DFT results

When the etch step *TiF2 + HF(g) → *TiF2-F + H (on 1 O) (HF splitting its H-F bond) on rutile TiO₂(110) after surface fluorination to a terminal F coverage of 5.2/nm² and a bridging F coverage of 5.2/nm² (site with one Ti having initial d(Ti–O) = 1.86, 1.90, 1.90, 2.02 Å and d(Ti–F) = 1.97, 1.97 Å, cell area 1.15 nm²) is calculated with HSE06-D3(BJ)//r2SCAN+rVV10 (remark: not checked against measurements; sensitive to the slab's thickness; the surface is metastable, as it has a lower form), the activation barrier relative to the adsorbed state is 1.22 eV, the transition state energy with respect to the separated reactants is 0.98 eV, the reverse reaction barrier is 0.36 eV and the overall barrier (largest rise from any state to a later one) is 1.22 eV.
We ran rev-vdW-DF2//r2SCAN+rVV10 on the reaction O-H* + SiMe3(OEt) → O-SiMe3* + EtOH (first ligand exchange) on amorphous SiO₂ with a surface OH concentration of 4.1 per nm² (1.45 nm² supercell) (remark: r2SCAN+rVV10 missed its lab check on barriers; one patch of a glass that a learned potential made) and found that its activation barrier relative to the adsorbed state is 1.33 eV, its ETS relative to separated reactants is 0.31 eV and its ΔE‡_rev (adsorbed products) is 1.40 eV.
We ran ωB97M-V//r2SCAN+rVV10 on the etch step (*Cl)3(*O)(*OH)HfCl → the surface without it + HfCl4(g) (HfCl4 leaving; once the site has reacted with 4 HCl) on bare monoclinic HfO2(001) (1.06 nm² cell) (remark: not checked against measurements; a lower path may exist; it's only for a move to another site; the saddle may be that of another motion; the surface is metastable, as it has a lower form) and found that its activation barrier from an intermediate is 0.56 eV, its barrier for the reverse step, starting from the adsorbed products is 1.50 eV and its overall energy barrier, desorption included (largest energy rise from any state to any later state) is 2.91 eV.
We ran optB88-vdW//r2SCAN+rVV10 on the reaction PhSH → S* + C6H5* + H* (in which further bonds part too; PhSH = benzenethiol) on bare W(110) slab (surface cell area 1.13 nm²) (remark: r2SCAN+rVV10 missed its lab check on barriers; a lower path may exist) and found that its activation energy from the adsorbed state is 0.33 eV and its ETS relative to the separated reactants is -2.60 eV.
We ran RPBE//r2SCAN+rVV10 on the etch step (*O)(*Si)(*SiH)SiH + HCl(g) → (*O)(*SiH)SiHCl + *SiH (HCl breaking the Si-Si back bond; O inserted in one of its back bonds) on Si(100)(2×1) with two H atoms per dimer (one on each Si) (cell area 1.18 nm²) (remark: r2SCAN+rVV10 missed its lab check on barriers) and found that its activation barrier relative to the adsorbed reactants is 1.50 eV, its TS energy relative to isolated reactants is 1.69 eV, its Ea,rev is 2.12 eV and its overall energy barrier (largest rise from any state to a later one) is 1.69 eV.
When the reaction O-H* + HfCp2Cl2 → O-Hf(C5H5)2Cl* + HCl (HfCp2Cl2 = dichlorobis(cyclopentadienyl)hafnium) on TiN(111) with a full monolayer of O at the next-layer N lattice sites and 1/3 ML H bonded to O (surface cell area 0.93 nm²) is calculated with RPBE//r2SCAN+rVV10 (remark: r2SCAN+rVV10 missed its lab check on barriers; a lower path may exist), the activation energy from the adsorbed state is 2.32 eV and the ETS relative to the separated reactants is 2.45 eV.
When the reaction GeH3* + H* → GeH2* + H2(g) (elimination from an adsorbed fragment; the group's H leaves with the other site's H) at the two atoms of one dimer (Ge-GeH3 and Ge-H) on Si(001)-(2×1):H surface, apart from the reacting sites (2.36 nm² supercell) is calculated with HSE06-D3(BJ)//r2SCAN+rVV10 (remark: not checked against measurements; may be too high, as the path was followed without spin), the activation energy is 2.18 eV.
When the reaction O-H* + Ru(tmm)(CO)3 → O-Ru(CO)3(tmm·H)* (Ru(tmm)(CO)3 = tricarbonyl(trimethylenemethane)ruthenium) on amorphous Al2O3 with 7.2 OH per nm² (1.11 nm² cell) is calculated with ωB97M-V//r2SCAN+rVV10 (remark: r2SCAN+rVV10 missed its lab check on barriers; a lower path may exist; one patch of a glass that a learned potential made; the slab has a lower form), the activation energy from the adsorbed state is 1.19 eV and the ETS relative to the separated reactants is 0.39 eV.
When the etch step (*N)SiF3 + CHF3(g) → *N(CHF2) + SiF4(g) (CHF3 breaking the last Si-N back bond; once the site has reacted with 2 HF) on β-Si₃N₄(0001) (θ_F = 6.0 nm⁻², θ_NH = 6.0 nm⁻²) (1.50 nm² supercell) is calculated with HSE06-D3(BJ)//r2SCAN+rVV10 (remark: r2SCAN+rVV10 missed its lab check on barriers; a lower path may exist), the activation barrier relative to the adsorbed state is 3.60 eV, the transition state energy with respect to the separated reactants is 3.32 eV, the barrier for the reverse step, starting from the adsorbed products is 3.86 eV and the overall energy barrier, desorption included (largest energy rise from any state to any later state) is 3.60 eV.
We ran optB88-vdW//r2SCAN+rVV10 on the reaction BuCCH → C6H9* + H* (by C-H scission; BuCCH = 1-hexyne) on bare Mo(110) slab (surface cell area 1.12 nm²) (remark: r2SCAN+rVV10 missed its lab check on barriers) and found that its activation energy from the adsorbed state is 1.12 eV and its ETS relative to the separated reactants is -3.02 eV.
When the reaction Cl* + H* → HCl(g) (recombinative desorption) at the two atoms of one dimer (C-Cl and C-H) on otherwise H-covered diamond(001)-2×1 (1.01 nm² cell) is calculated with HSE06-D3(BJ)//r2SCAN+rVV10 (remark: r2SCAN+rVV10 missed its lab check on barriers; the products lie above the transition state; the saddle covers only part of the step), the activation energy is 2.87 eV and the overall activation energy, largest rise from any state to a later one, with desorption included is 3.33 eV.
We ran r2SCAN+rVV10 on the reaction HfCl4 → HfCl3* + Cl* (with one of the surface's OH pulled off it and onto the Hf) on Cu₂O(100) with 5.6×10¹⁴ cm⁻² bridging OH (copper native oxide model) (surface cell area 1.43 nm²) (remark: this method missed its lab check on barriers; a lower path may exist) and found that its activation energy from the adsorbed state is 0.58 eV and its ETS relative to the separated reactants is -1.23 eV.
When the reaction O-H* + BCl3 → O-BCl2* + HCl (first ligand exchange) on amorphous InGaZnO₄ surface with 6.9 OH groups per square nanometer (cell area 1.16 nm²) is calculated with RPBE//r2SCAN+rVV10 (remark: r2SCAN+rVV10 missed its lab check on barriers; a higher saddle may lie on the way; one patch of a glass that a learned potential made; other bonds change too; the products lie above the transition state; the saddle covers only part of the step), the energy barrier relative to the adsorbed reactants is 0.43 eV, the TS energy relative to isolated reactants is -0.14 eV and the overall activation energy (maximum energy increase from any state to any later state, including desorption) is 0.43 eV.
We ran ωB97M-V//r2SCAN+rVV10 on the reaction C3H9Si* + H2 → C3H10Si + H* at a full inhibitor layer of (dimethylamino)trimethylsilane (bound by SiMe3(NMe2) + H* → SiC3H9* + C2H7N; 2.7 per nm²) on amorphous WO₃ with 4.1 × 10¹⁴ OH/cm² (model of W native oxide) (surface cell area 1.46 nm²) (remark: r2SCAN+rVV10 missed its lab check on layers' densities and losses; a higher saddle may lie on the way; one patch of a glass that a learned potential made) and found that its activation energy from the adsorbed state is 2.33 eV and its ETS relative to the separated reactants is 2.23 eV.
When the ligand transfer F* + Hhfac → hfac* + HF, which hands hfac to a top Y atom (originally bonded to 8 F) on (010) facet of YF₃ (1.66 nm² supercell) is calculated with r2SCAN+rVV10 (remark: this method missed its lab check on barriers), the activation barrier relative to the adsorbed state is 0.69 eV, the transition state energy with respect to the separated reactants is -0.58 eV and the barrier for the reverse step, starting from the adsorbed products is 0.11 eV.
When the reaction F* + H* → HF(g) (recombinative desorption) at an atom of a step's edge and a top atom bonded to it (C-F and Si-H) on stepped (0001) surface of 4H-SiC (bilayer step height), all other surface sites capped by H (2.62 nm² supercell) is calculated with ωB97M-V//r2SCAN+rVV10 (remark: r2SCAN+rVV10 missed its lab check on barriers), the activation energy is 3.58 eV and the ΔE‡_rev (adsorbed products) is 2.69 eV.
We ran HSE06-D3(BJ)//r2SCAN+rVV10 on the reaction Si2H6(g) → Si2H5* + H* (dissociative adsorption; Si2H5 goes to the Ge atom and H to the Sn atom) at the two atoms of one dimer (bare Ge and bare Sn) on Ge(001)-(2×1):H surface, apart from the reacting sites (2.56 nm² supercell) (remark: r2SCAN+rVV10 missed its lab check on barriers; a lower path may exist) and found that its activation barrier relative to the adsorbed state is 0.88 eV, its ETS relative to separated reactants is 0.26 eV, its Ea,rev is 1.80 eV and its overall energy barrier (largest rise from any state to a later one) is 0.88 eV.
When the etch step (*Ge)2GeCl2 → the surface without it + GeCl2(g) (GeCl2 leaving; once the site has reacted with 1 Cl2) on Ge(100)-(2×1), with one Cl on each dimer atom (1.28 nm² cell) is calculated with rev-vdW-DF2//r2SCAN+rVV10 (remark: r2SCAN+rVV10 missed its lab check on barriers; a lower path may exist; includes the strain of a crowded layer), the activation energy is 0.35 eV, the barrier for the reverse step, starting from the adsorbed products is 0.30 eV and the overall energy barrier, desorption included (largest energy rise from any state to any later state) is 0.35 eV.